DFT results

Within r2SCAN ΔSCF on r2SCAN+rVV10 geometries, a surface Al atom (bonded to 4 O, and to C of the adsorbate; 1.5 Å below the adsorbate-free surface's top heavy atom) beside reacted InMe3 (split into C2H6In (on O) and CH3 (on Al)) on a-Al2O3 with OH coverage of 7.2 nm⁻² (surface concentration Γ = 0.90 nm⁻²) (remark: its lab check passed, but had no case like this; one small patch, and a learned potential made the glass; the surface is metastable, as it has a lower form; other products may be lower) is found to have a core-level Al 2p3/2 binding-energy shift (relative to the substrate's own line) of -0.15 eV, an initial-state part of the Al 2p3/2 shift (relative to the substrate's own line) of -0.15 eV and a final-state (screening) part of the Al 2p3/2 shift (relative to the substrate's own line) of 0.00 eV.